Calculated properties

At the HSE06+BSE level, rhombohedral Be2BO3H (R-3c, #167) (+3% isotropic strain within the (0001) plane) shows a binding energy of the lowest direct exciton of 1.372 eV, an energy of the lowest bright exciton of 6.274 eV and a refractive index at 589 nm with excitons of 1.668.